Computed values

r2SCAN on r2SCAN+rVV10 geometries gives a surface F atom (bonded to Hf; 0.4 Å below the adsorbate-free surface's top heavy atom) beside intact adsorbed AlMe2Cl on fluorinated monoclinic HfO2(-111) surface (18.3 F/nm²) (coverage 0.76 × 10¹⁴ cm⁻²) (remark: the surface is metastable, as it has a lower form; a bond of the surface opens) a Bader charge on F in the ground state of -0.68 e and a final-state Bader charge of F, including the core-hole charge of 0.04 e.
r2SCAN on r2SCAN+rVV10 geometries predicts that an F atom (in F5Mo; bonded to Mo; one of 2 alike) of reacted MoF6 (split into F5MoO (with O from the slab, on In) and F (on In)) on adsorbate-free In2O3(111) in the bixbyite structure (coverage 0.56 × 10¹⁴ cm⁻²) (remark: other products may be lower) has a Bader charge on F in the ground state of -0.55 e and a highest minus lowest initial-state F 1s core-level shift (CLS) among like atoms of 0.05 eV.
r²SCAN predicts that O-site F next to Sc-site Zr in cubic O3Sc2 (charge 0, on the Sc site with 6 O at 2.08 to 2.16 Å, atom: F with 3 Sc at 2.14 to 2.27 Å, 1 Zr at 2.64 Å and 4 O at 2.66 to 2.76 Å, part of the defect) has a ground-state Bader charge of F of -0.84 e.
r2SCAN on r2SCAN+rVV10 geometries gives an F atom (in ClF; bonded to Cl) of reacted ClF3 (split into ClF2 (on O and Zn) and F (on Zn)) on wurtzite ZnO(10-10) face after fluorination to 11.9 F atoms per nm² (coverage 0.75 × 10¹⁴ cm⁻²) (remark: the surface is metastable, as it has a lower form; other products may be lower) a Bader charge on F in the ground state of -0.41 e.
r2SCAN on r2SCAN+rVV10 geometries predicts that an F atom (in a molecule with no bond to the surface; bonded to Cl; accepting an H bond from O; one of 2 alike) of intact adsorbed ClF3 on α-cristobalite SiO2(101) with 2.4 OSiMe3 and 2.4 OH per nm² (coverage 0.61 per nm²) (remark: one of several forms of this termination; at best metastable, as a reacted form is lower) has a Bader charge on F in the ground state of -0.53 e, a final-state Bader charge of F, including the core-hole charge of 0.05 e, a change in adsorbate Bader electron population from the ground state to the core-hole state (overestimates electron transfer) of 0.19 and a highest minus lowest initial-state F 1s core-level shift (CLS) among like atoms of 0.37 eV.
r2SCAN on r2SCAN+rVV10 geometries predicts that an F atom (in a molecule with no bond to the surface; bonded to Cl) of intact adsorbed ClF3 on hydroxylated α-Al2O3(0001), with 15.3 bridging OH per nm² (coverage 0.73 per nm²) (remark: less sure, as electrons probably drifted into a level that the hole pulls down; a charge-transfer final state, so the main line may lie higher) has a final-state Bader charge of F, including the core-hole charge of 0.10 e and a change in adsorbate Bader electron population from the ground state to the core-hole state (overestimates electron transfer) of 0.59.
r2SCAN on r2SCAN+rVV10 geometries gives an F atom (bonded to Si, and to Ir of the surface) of intact adsorbed SiMe3F on Ir(111)-(2×2) with 0.25 ML of O in fcc sites (coverage 0.98 × 10¹⁴ cm⁻²) a Bader charge on F in the ground state of -0.85 e, a final-state Bader charge of F, including the core-hole charge of -0.08 e and a change in adsorbate Bader electron population from the ground state to the core-hole state (overestimates electron transfer) of 0.17.
r2SCAN on r2SCAN+rVV10 geometries predicts that an F atom (in F2HN, which has no bond to the surface; bonded to N; one of 2 alike) of reacted NF3 (split into F2HN (with H from the slab, with no bond to the surface) and F (on Si)) on Si(110), with one H on each top Si atom (coverage 0.80 per nm²) (remark: other products may be lower; less sure, as electrons probably drifted into a level that the hole pulls down) has a final-state Bader charge of F, including the core-hole charge of 0.20 e and a change in adsorbate Bader electron population from the ground state to the core-hole state (overestimates electron transfer) of 0.07.